r²SCAN predicts that NiAuS₂ (P6₃/mmc, #194) has a V/N of 17.3 Å³/atom. r2SCAN+rVV10 gives Sn₄CuAuNi₂ (P-31m, #162) a V/N of 18.4 Å³/atom. r2SCAN+rVV10 predicts that LuCu4 (I4/m) has a V/N of 14.0 Å³/atom. PBEsol predicts that Pt7Pd (Fm-3m) (at 6 GPa) has a V/N of 14.6 Å³/atom. HSE06 gives AgCu₂Ti₃S₈ (R-3m, #166) a V/N of 18.5 Å³/atom. PBEsol gives Co₂Ru₂NbZr (Imm2, #44) a V/N of 14.2 Å³/atom. PBEsol predicts that LuSbO4 (P2/c) has a V/N of 12.3 Å³/atom. r²SCAN gives Sn₂CdLu (P4/nmm, #129) a V/N of 23.9 Å³/atom.